{"formula": "alumina (0001) [R-3c]/BaMg₂Bi₂ (0001) [P-3m1] heterojunction", "xc": "r2SCAN+rVV10 with HSE06 band edges", "valence-band edge of Al₂O₃ above that of BaMg₂Bi₂ [eV]": -5.07, "conduction-band edge of Al₂O₃ above that of BaMg₂Bi₂ [eV]": 2.56}
{"formula": "Fm-3m SrS(100) on P4/nmm BaHfN2(001)", "xc": "r2SCAN+rVV10 with HSE06 band edges", "valence-band edge of SrS above that of BaHfN₂ [eV]": -0.695, "conduction-band edge of SrS above that of BaHfN₂ [eV]": 0.579}
{"formula": "InGaAs₂ (001) contacted by erbium", "xc": "DFT-r2SCAN", "specific interfacial energy [J m-2]": -3.10}
{"formula": "Fm-3m Cu(100) on Fm-3m HfN(100)", "xc": "r2SCAN+rVV10", "ideal work of separation [J m-2]": 2.44, "shortest film–substrate distance [Å]": 2.32, "ΔΦ (Cu relative to HfN) [eV]": 2.48}
{"formula": "yttrium dodecaboride (110) [Fm-3m]/strontium oxide (100) [Fm-3m] stack, lattice match 2", "xc": "r2SCAN+rVV10", "shortest film–substrate distance [Å]": 1.50, "potential step due to the interface dipole [eV]": 2.35}
{"formula": "gallium(II) sulfide (0001) [P6₃/mmc]/tin disulfide (0001) [P-3m1] heterojunction", "xc": "r2SCAN+rVV10 with HSE06 band edges", "valence-band edge of GaS above that of SnS₂ [eV]": 1.18, "conduction-band edge of GaS above that of SnS₂ [eV]": 1.17}
{"formula": "P-3m1 CaMg2N2(0001) on I4/mmm Ba2SnO4(001)", "xc": "r2SCAN+rVV10 with HSE06 band edges", "valence-band edge of CaMg₂N₂ above that of Ba₂SnO₄ [eV]": 2.93, "conduction-band edge of CaMg₂N₂ above that of Ba₂SnO₄ [eV]": 1.82}
{"formula": "hafnium (0001)/orthorhombic perovskite-structured lanthanum scandate (100) stack", "xc": "r2SCAN+rVV10", "remark": "this method failed a lab check: a work of adhesion's change between two substrates", "ideal work of separation [J m-2]": 2.16, "adhesion work (no more than twice the surface energy of the metal) [J m-2]": 2.16, "contact angle (CA) [deg]": 90.2}
{"formula": "W₂Ta₃SiB₂(100)", "sg": "I4cm", "xc": "DFT-r2SCAN", "surface formation energy [J m-2]": 3.41}
{"formula": "P63/mmc BN(0001) on Fd-3m Si(111)", "xc": "r2SCAN+rVV10 with HSE06 band edges", "valence-band edge of BN above that of Si [eV]": -1.73, "conduction-band edge of BN above that of Si [eV]": 2.67}
{"formula": "iridium oxide (100) [P4₂/mnm]/zinc antimonate (100) [P4₂/mnm] stack", "xc": "r2SCAN+rVV10", "remark": "this method failed a lab check: work of separation", "ideal work of separation [J m-2]": 3.87}
{"formula": "germanium/SiGe (Ge fraction 0.84375) heterostructure (substrate: Si₀.₀₃Ge₀.₉₇(001))", "xc": "HSE06 with spin–orbit coupling", "conduction-band edge of Si₀.₁₅₆₂₅Ge₀.₈₄₃₇₅ above that of Ge [eV]": 0.0295, "valence-band edge of Ge above that of Si₀.₁₅₆₂₅Ge₀.₈₄₃₇₅ [eV]": 0.111, "calculated band gap E_g of Ge [eV]": 0.715, "calculated band gap E_g of Si₀.₁₅₆₂₅Ge₀.₈₄₃₇₅ [eV]": 0.855}